{"compound": "ordered PbZr₀.₄Ti₀.₆O₃", "space_group": "Pmm2, no. 25", "system": "CB electrons", "method": "r2SCAN+SOC", "thermopower at 900 K for a doping level of 1e+18 cm⁻³ [μV K⁻¹]": -727, "thermopower at 900 K for a doping level of 1e+19 cm⁻³ [μV K⁻¹]": -528, "thermopower at 900 K for a doping level of 1e+20 cm⁻³ [μV K⁻¹]": -329, "thermopower at 900 K for a doping level of 1e+21 cm⁻³ [μV K⁻¹]": -126}
{"compound": "RbAgScBr₆", "space_group": "P312, no. 149", "method": "HSE", "calculated band gap Eg [eV]": 0.21}
{"compound": "BaMgAs₂", "space_group": "Fmm2, no. 42", "method": "r2SCAN+rVV10", "modulus of the magnesium nuclear quadrupole coupling e²Qq/h [MHz]": 1.12, "highest-frequency Mg NQR line [MHz]": 0.336}
{"compound": "orthorhombic CaNb₂O₄(100) on a tetragonal BaTiO₃(100) substrate", "method": "r2SCAN+rVV10", "work per unit area to separate the interface into two free surfaces [J/m²]": 1.30, "interface dipole barrier [eV]": -0.65}
{"compound": "strontium orthoborate", "space_group": "R3̄c, no. 167", "system": "calculated at 300 K", "method": "r²SCAN", "anharmonic phonon line width in % of frequency (heat-capacity-weighted average)": 3.6}
{"compound": "Ba₅Ag₂Sn", "space_group": "I4/mcm, no. 140", "method": "r²SCAN", "ωp [eV]": 1.60, "Fermi-surface rms average of vF [×10⁵ m/s]": 2.39, "ρ0λ product [×10⁻¹⁶ Ω m²]": 49.6, "ωp,min [eV]": 1.37, "maximum plasma energy ħω_p [eV]": 1.70, "product of bulk resistivity and mean free path (ρ0λ) along the optimal axis [×10⁻¹⁶ Ω m²]": 45.3}
{"compound": "iron mononitride (FeN)", "space_group": "F4̄3m, no. 216", "method": "r²SCAN", "S_vib(50 K) [J/(mol K)]": 1.8}
{"compound": "BiScO₄", "space_group": "Cmmm, no. 65", "system": "Bi_{Sc} center, μi fixed by the host's decomposition phases", "method": "r2SCAN with HSE06 band edges", "remark": "further charges may be stable", "formation energy with the Fermi level at midgap [eV]": -1.13}